Simulation summary

polar o-ZrO2 with 12.5% of the cations replaced by Y and 3.12% of the O sites left vacant as compensation, (111) film, ε_xx = ε_yy = 0%, single SQS cell (Zr28Y4O62) | r²SCAN (remark: not checked against measurements; a more distorted form of the stress-free polar phase is lower) | mean strain-clamped static permittivity, electronic plus ionic 26.2 | out-of-plane static dielectric constant at fixed strain 25.3 | mean high-frequency relative permittivity 4.83 | clamped static relative permittivity along a (long axis) 21.2 | static dielectric constant along b at fixed strain 26.3 | static dielectric constant parallel to the polarization axis c at constant strain 31.2
HfO2 in the polar orthorhombic Pca2_1 structure doped with Sn at 6.25% of cation sites and containing uncompensated O vacancies at 3.12% of O sites, cell and ions relaxed to zero stress, single Hf30Sn2O62 SQS cell | PBEsol (remark: not checked against measurements) | mean strain-clamped static permittivity, electronic plus ionic 23.4 | mean high-frequency relative permittivity 5.35 | clamped static relative permittivity along a (long axis) 21.3 | static dielectric constant along b at fixed strain 25.0 | static dielectric constant parallel to the polarization axis c at constant strain 23.9
Ce-substituted Hf0.5Zr0.5O2 with the tetragonal P42/nmc structure and an Ce cation fraction of 12.5%, cell and ions relaxed to zero stress, single Hf14Zr14Ce4O64 SQS cell | HSE06 (remark: the same calculation in r2SCAN+rVV10 missed its lab check) | mean strain-clamped static permittivity, electronic plus ionic 64.2 | lowest principal low-frequency permittivity at constant strain, electronic plus ionic 20.2 | middle eigenvalue of the static dielectric tensor at fixed strain 80.0 | highest principal static relative permittivity at constant strain 92.2
rutile-type TiO2 with 1 Mg on the Ti sublattice and 2 F on the O sublattice per 8-formula-unit cell, lowest arrangement found, stress-free, space group C2/m, the ideal rutile cell's axes a ≤ b, single domain at 0 K and fixed strain | LDA (remark: the same calculation in r2SCAN+rVV10 missed its lab check; functionals disagree over twofold along one direction; undoped rutile TiO2 comes out much too soft) | mean static relative permittivity 92.0 | static dielectric constant along a 94.6 | ε_b(0) 94.6 | static dielectric tensor component ε_cc 86.9
monoclinic (P21/c) HfO2 where V occupies 3.12% of the cation sites and N occupies 1.56% of the anion sites, cell and ions relaxed to zero stress, single Hf31VO63N SQS cell | r²SCAN | mean strain-clamped static permittivity, electronic plus ionic 18.3 | lowest principal low-frequency permittivity at constant strain, electronic plus ionic 15.4 | middle eigenvalue of the static dielectric tensor at fixed strain 19.2 | highest principal static relative permittivity at constant strain 20.2
polar orthorhombic (Pca21) HfO2 with Ti on 12.5% of the cation sites, (001) film at 0% biaxial strain, one quasi-random Hf28Ti4O64 cell | PBEsol (remark: not checked against measurements) | mean strain-clamped static permittivity, electronic plus ionic 27.0 | out-of-plane static dielectric constant at fixed strain 27.5 | mean high-frequency relative permittivity 5.45 | clamped static relative permittivity along a (long axis) 23.5 | static dielectric constant along b at fixed strain 29.9 | static dielectric constant parallel to the polarization axis c at constant strain 27.5
Sn-substituted ZrO2 with the tetragonal P42/nmc structure and an Sn cation fraction of 18.8%, cell and ions relaxed to zero stress, single Zr26Sn6O64 SQS cell | r2SCAN+rVV10 (remark: this method missed its lab check) | mean strain-clamped static permittivity, electronic plus ionic 53.8 | lowest principal low-frequency permittivity at constant strain, electronic plus ionic 18.6 | middle eigenvalue of the static dielectric tensor at fixed strain 70.2 | highest principal static relative permittivity at constant strain 72.6
(Gd, Nb)-codoped t-ZrO2 (P42/nmc) with dopants on 12.5% and 12.5% of cation sites, respectively, cell and ions relaxed to zero stress, single Zr24Gd4Nb4O64 SQS cell | HSE06 (remark: the same calculation in r2SCAN+rVV10 missed its lab check) | mean strain-clamped static permittivity, electronic plus ionic 36.6 | lowest principal low-frequency permittivity at constant strain, electronic plus ionic 23.2 | middle eigenvalue of the static dielectric tensor at fixed strain 42.8 | highest principal static relative permittivity at constant strain 43.7
HfO2:Pr (12.5 cat%) in the monoclinic P21/c phase with compensating V_O on 3.12% of sites, cell and ions relaxed to zero stress, single Hf28Pr4O62 SQS cell | r²SCAN | mean strain-clamped static permittivity, electronic plus ionic 18.4 | lowest principal low-frequency permittivity at constant strain, electronic plus ionic 15.8 | middle eigenvalue of the static dielectric tensor at fixed strain 18.9 | highest principal static relative permittivity at constant strain 20.5
polar orthorhombic (Pca21) ZrO2 with Ba on 3.12% of the cation sites and compensating vacancies on 1.56% of the O sites, (001) film at +2% biaxial strain, one quasi-random Zr31BaO63 cell | r2SCAN+rVV10 (remark: not checked against measurements) | mean strain-clamped static permittivity, electronic plus ionic 28.1 | out-of-plane static dielectric constant at fixed strain 29.9 | mean high-frequency relative permittivity 5.01 | clamped static relative permittivity along a (long axis) 23.2 | static dielectric constant along b at fixed strain 31.0 | static dielectric constant parallel to the polarization axis c at constant strain 29.9
monoclinic (P21/c) Hf0.5Zr0.5O2 with Lu on 12.5% of the cation sites and Ta on 12.5% of the cation sites, stress-free, one quasi-random Hf12Zr12Lu4Ta4O64 cell | PBEsol | mean strain-clamped static permittivity, electronic plus ionic 19.9 | lowest principal low-frequency permittivity at constant strain, electronic plus ionic 16.2 | middle eigenvalue of the static dielectric tensor at fixed strain 20.8 | highest principal static relative permittivity at constant strain 22.9
monoclinic HfO2 (P21/c), coherent with the (001) plane of the polar phase at +2% biaxial strain, in its own most stable orientation | r²SCAN (remark: not checked against measurements) | mean strain-clamped static permittivity, electronic plus ionic 17.6 | static relative permittivity perpendicular to the film, strain fixed, long and twofold axes in-plane 20.2 | mean high-frequency relative permittivity 4.54 | lowest principal low-frequency permittivity at constant strain, electronic plus ionic 14.8 | middle eigenvalue of the static dielectric tensor at fixed strain 17.9 | highest principal static relative permittivity at constant strain 20.2
polar o-HfO2 with 18.8% of the cations replaced by In and 4.69% of the O sites left vacant as compensation, cell and ions relaxed to zero stress, single Hf26In6O61 SQS cell | PBEsol | mean strain-clamped static permittivity, electronic plus ionic 24.4 | clamped static relative permittivity along a (long axis) 21.2 | static dielectric constant along b at fixed strain 24.2 | static dielectric constant parallel to the polarization axis c at constant strain 27.8
perovskite-phase CaZrO3, (111)-oriented film under -2% biaxial strain, space group P21/c, pseudocubic axes with a ≤ b ≤ c, single domain, 0 K, constant strain | PBEsol (remark: not checked against measurements) | mean static relative permittivity 35.3 | through-thickness static relative permittivity 40.7 | static dielectric constant along a 46.4 | ε_b(0) 29.8 | static dielectric tensor component ε_cc 29.8
charge-compensated Sc-doped tetragonal HfO2 (P42/nmc) with Sc on 12.5% of cation sites and vacancies on 3.12% of O sites, epitaxial constraint: polar phase (111), biaxial strain 0%, orientation of lowest energy for this phase, 1 SQS, Hf28Sc4O62 | r²SCAN (remark: the same calculation in r2SCAN+rVV10 missed its lab check; the tetragonal cell is distorted, and is tetragonal only on average) | mean strain-clamped static permittivity, electronic plus ionic 33.2 | static permittivity normal to the film at fixed strain, with its fourfold axis at about 55° to the film's normal 28.5 | lowest principal low-frequency permittivity at constant strain, electronic plus ionic 19.8 | middle eigenvalue of the static dielectric tensor at fixed strain 32.9 | highest principal static relative permittivity at constant strain 46.8
perovskite SrHfO3 with 4 Ca for Sr in 8 formula units, one quasi-random cell, stress-free, space group Pm, pseudocubic axes a ≤ b ≤ c, single domain at 0 K and fixed strain | LDA (remark: the same calculation in r2SCAN+rVV10 missed its lab check; the perovskite cell's tilts and polarity may come from its cation order) | mean static relative permittivity 28.7 | static dielectric constant along a 34.6 | ε_b(0) 27.5 | static dielectric tensor component ε_cc 24.0
monoclinic (P21/c) HfO2 with Y on 6.25% of the cation sites and compensating vacancies on 1.56% of the O sites, stress-free, one quasi-random Hf30Y2O63 cell | PBEsol | mean strain-clamped static permittivity, electronic plus ionic 18.1 | lowest principal low-frequency permittivity at constant strain, electronic plus ionic 15.0 | middle eigenvalue of the static dielectric tensor at fixed strain 18.8 | highest principal static relative permittivity at constant strain 20.4
Y–Ge co-doped polar o-phase ZrO2 (Pca2_1) with Y on 6.25% and Ge on 3.12% of cation sites, compensated by vacancies on 1.56% of O sites, cell and ions relaxed to zero stress, single Zr29Y2GeO63 SQS cell | PBEsol | mean strain-clamped static permittivity, electronic plus ionic 28.2 | clamped static relative permittivity along a (long axis) 22.7 | static dielectric constant along b at fixed strain 29.0 | static dielectric constant parallel to the polarization axis c at constant strain 32.8
tetragonal (P42/nmc) HfO2 with Mo on 12.5% of the cation sites and compensating vacancies on 6.25% of the cation sites, stress-free, one quasi-random Hf26Mo4O64 cell | PBEsol (remark: the same calculation in r2SCAN+rVV10 missed its lab check; the tetragonal cell is distorted, and is tetragonal only on average) | mean strain-clamped static permittivity, electronic plus ionic 34.9 | lowest principal low-frequency permittivity at constant strain, electronic plus ionic 21.8 | middle eigenvalue of the static dielectric tensor at fixed strain 34.2 | highest principal static relative permittivity at constant strain 48.6
polar o-HfO2 with 6.25% of the cations replaced by Sn, (111) film, ε_xx = ε_yy = -2%, single SQS cell (Hf30Sn2O64) | r²SCAN (remark: not checked against measurements) | mean strain-clamped static permittivity, electronic plus ionic 20.2 | out-of-plane static dielectric constant at fixed strain 21.6 | mean high-frequency relative permittivity 4.71 | clamped static relative permittivity along a (long axis) 18.0 | static dielectric constant along b at fixed strain 21.5 | static dielectric constant parallel to the polarization axis c at constant strain 21.1
tetragonal (P42/nmc) ZrO2 with Be on 3.12% of the cation sites and compensating vacancies on 1.56% of the O sites, stress-free, one quasi-random Zr31BeO63 cell | LDA (remark: the same calculation in r2SCAN+rVV10 missed its lab check; the cell is held, and may deform if free) | mean strain-clamped static permittivity, electronic plus ionic 37.5 | lowest principal low-frequency permittivity at constant strain, electronic plus ionic 22.4 | middle eigenvalue of the static dielectric tensor at fixed strain 43.5 | highest principal static relative permittivity at constant strain 46.6
charge-compensated Sc-doped tetragonal Hf0.5Zr0.5O2 (P42/nmc) with Sc on 12.5% of cation sites and vacancies on 3.12% of O sites, epitaxial constraint: polar phase (111), biaxial strain +2%, orientation of lowest energy for this phase, 1 SQS, Hf14Zr14Sc4O62 | r2SCAN+rVV10 (remark: this method missed its lab check; the tetragonal cell is distorted, and is tetragonal only on average) | mean strain-clamped static permittivity, electronic plus ionic 31.1 | static permittivity normal to the film at fixed strain, with its fourfold axis at about 55° to the film's normal 26.7 | lowest principal low-frequency permittivity at constant strain, electronic plus ionic 21.6 | middle eigenvalue of the static dielectric tensor at fixed strain 30.2 | highest principal static relative permittivity at constant strain 41.4
polar o-HfO2 co-doped on the cation sublattice with Lu (3.12%) and Ta (3.12%), cell and ions relaxed to zero stress, single Hf30LuTaO64 SQS cell | PBEsol | mean strain-clamped static permittivity, electronic plus ionic 22.5 | clamped static relative permittivity along a (long axis) 20.2 | static dielectric constant along b at fixed strain 25.0 | static dielectric constant parallel to the polarization axis c at constant strain 22.4
rutile TiO2 with 1 Ti replaced by Y and 1 by Sb in a supercell of 8 formula units, lowest-energy configuration found, relaxed to zero stress, space group C2, ideal rutile axes with a ≤ b, single domain at 0 K and constant strain | LDA (remark: the same calculation in r2SCAN+rVV10 missed its lab check; functionals disagree on whether it's polar; the cell is polar, so this may be a frozen ferroelectric's response; undoped rutile TiO2 comes out much too soft) | mean static relative permittivity 75.3 | static dielectric constant along a 44.7 | ε_b(0) 44.7 | static dielectric tensor component ε_cc 137